compound & case & functional & remark & E$_{B}$(Hf 4f7/2) − E$_{B}$(substrate Hf 4f7/2) [eV] \\
\hline
hydroxylated monoclinic HfO2(-111), with 2.3 terminal OH and 2.3 bridging OH per nm² & surface Hf atom (bonded to 6 O, and to F of the adsorbate; 1.8 Å below the adsorbate-free surface's top heavy atom) beside intact adsorbed XeF2, coverage 0.76 per nm² & PBEsol ΔSCF on r2SCAN+rVV10 geometries & its lab check passed, but had no case like this; at best metastable, as a reacted form is lower; less sure for a transition metal in a compound & 0.22 \\